HSE06 ΔSCF on r2SCAN geometries gives the boron-lithium pair (B_Be–Li_Be) in wurtzite beryllia (P63mc) (charge 0, atom: O with 1 B at 1.45 Å, 2 Be at 1.66 to 1.67 Å and 1 Li at 1.86 Å, 1.4 Å from the defect) (remark: such values missed their lab check) a core-level O 1s binding-energy shift (relative to the perfect crystal) of 0.41 eV.
optB88-vdW//rev-vdW-DF2 gives the reaction NiO(iPr-dad)* → Ni(iPr-dad)* + O* on Ni(111) (iPr-dad: 1,4-diisopropyl-1,4-diazabutadiene) (remark: the same calculation in rev-vdW-DF2 missed its lab check; the saddle has no imaginary mode on a rigid slab) an activation barrier from the adsorbed reactant of 0.45 eV.
r2SCAN+rVV10 gives a vacancy of Sn beside an adatom of H in free-standing monolayer 1T-SnS2 (remark: the same atoms are lower as another defect; such values missed their lab check) a transition level above valence band (+2/+1) of -0.69 eV, a transition level below conduction band (+2/+1) of 2.64 eV and a transition level relative to the vacuum level (+2/+1) of -7.80 eV.
RPBE on r2SCAN+rVV10 geometries gives a short-circuited W(110)/HfO2(001)/W(110) capacitor with a polar Pca2_1 film (8 cation planes thick, bcc W strained to fit the film, abrupt single-domain model, polarization counted from cubic fluorite, with 1/2 N added for each outermost cation at its top interface, at the bottom electrode) (remark: the same calculation in r2SCAN+rVV10 missed its lab check; includes any change in the interface's bonding) a change in the electron barrier on polarization switching (pointing away from the electrode minus toward it) of -0.54 eV.
TASK on r2SCAN geometries gives Si3Ge (P-4m2) with a substitutional Tl concentration of 3.8×10²⁰/cm³ (3.12% of Ge lattice sites) (ordered alloy, neutral dopants in a periodic supercell, undoped r2SCAN lattice parameters, without SOC) (remark: not checked against measurements) a band velocity relative to the undoped band's (corrected for the array's band folding, at the Fermi surface) of 0.91, a spectral weight kept by the unfolded band (at the Fermi surface) of 71 %, a share of the band on Tl (at the Fermi surface) of 8.8 % and a share of the band on the replaced atom before doping (at the Fermi surface) of 1.1 %.
r2SCAN+rVV10//rev-vdW-DF2 gives adsorbed SiH2Cl2 on tetragonal WSi2(112) (Si termination, 14.5 O/nm² preadsorbed) (lateral cell area: 1.24 nm²) (remark: the same calculation in rev-vdW-DF2 missed its lab check on clean surfaces; the surface itself rearranges; it may split as it lands; the layer has a lower arrangement that the search missed; may include a further rebuilding of the surface) an adsorption energy (negative if bound) of -0.51 eV and a change in adsorption energy from the clean surface (positive if weaker) of -0.11 eV.
HSE06-D3(BJ)//r2SCAN+rVV10 predicts that the reaction SiHCl2* → SiHCl* + Cl* (decomposition of an adsorbed fragment; the group's Cl moves to a surface Si atom that is three or more bonds from its site, and its Si atom bonds to a surface Si atom that is two bonds from its site) at the two atoms of one dimer (Si-SiHCl2 and Si-H) on Si(001)-(2×1) with no spectator adsorbates around the reaction site (lateral cell area of 2.36 nm²) (remark: r2SCAN+rVV10 missed its lab check on barriers; a state with two lone dangling bonds may have a lower, spin-polarized form; the reference surface relaxed to a lower form) has an activation barrier of 0.62 eV and a reverse barrier of 1.10 eV.
transition-state theory on rev-vdW-DF2 with r2SCAN+rVV10's prefactor gives an individual germanium adatom on the surface of monolayer 1T-ZrS2 (remark: the same calculation in r2SCAN+rVV10 missed its lab check on barriers) a rate per path of hopping in the easiest direction (25 °C) of 11000 s⁻¹, a rate per path of hopping in the easiest direction (100 °C) of 540000 s⁻¹, a rate per path of hopping in the easiest direction (250 °C) of 4.8e+07 s⁻¹ and a rate per path of hopping in the easiest direction (400 °C) of 5.8e+08 s⁻¹.
rev-vdW-DF2 gives the reaction HCl* → Cl* + H* on Si-terminated MnP-type RhSi(011) (axes b < a < c) precovered with 8.8 Cl per nm² (1.58 nm² cell) (remark: not checked against measurements) a reaction energy (each species adsorbed separately) of -0.60 eV.
r²SCAN gives V_O with 2 added F near the a-HfO2/a-Al2O3 interface (0.1 Å from interface 1 on the amorphous Al2O3 side) (remark: one site in one model; includes a wider rearrangement of the stack; its depth differs with its charge; not checked against measurements) a binding energy (positive if bound) relative to 2 free F atoms (charge 0 before and after) of 13.74 eV and a binding energy (positive if bound) relative to 2 free F atoms (Fermi level at the CBM of amorphous HfO2) of 13.36 eV.
rev-vdW-DF2 predicts that adsorbed C2H4 on bare Al(111) (molecularly adsorbed at 0.91 per nm²) has a shortest bond from adsorbate C to surface Al of 2.05 Å.
HISS predicts that tungsten on the indium site in zinc blende indium(III) phosphide (overall spin moment 2 μB when the defect charge is +1, 1 μB when it is 0) (remark: such values missed their lab check) has an emission width at 0 K (electron capture at charge +1) of 0.12 eV and an emission width at 0 K (hole capture at charge 0) of 0.12 eV.